compound & space group & functional & remark & net moment [μB/atom] \\
\hline
Hf$_6$NiSb$_2$ & P$\bar{6}$2m, #189 & r²SCAN & - & 0.00 \\
bismuth scandate & R3c, #161 & r²SCAN & - & 0.00 \\
Li$_{14}$MgAu & Amm2, #38 & r2SCAN+rVV10 & - & 0.00 \\
ZrTi2O6 & C2/m & HSE06 & - & 0.00 \\
Ag8InAl7O16 & P-3m1 & HSE06 & - & 0.00 \\
Bi$_{12}$NiO$_{20}$ & I23, #197 & r²SCAN & the magnetic order is undecided & 0.12 \\
Ba$_8$Pt$_7$ZrTe$_8$O$_{48}$ & P312, #149 & r2SCANh & - & 0.00 \\
Al2CTe & Pna21 & r²SCAN & - & 0.00 \\
InZr$_2$Te$_4$ & P2/m, #10 & r2SCAN+rVV10 & - & 0.00 \\
Ag$_{16}$Cu$_8$NiO$_4$(PO$_4$)$_7$ & P1, #1 & r²SCAN & - & 0.02 \\
Co$_{13}$Ga$_3$ & Amm2, #38 & r²SCAN & - & 1.34 \\
LiZr5Te10 & P-1 & r2SCAN+rVV10 & - & 0.00 \\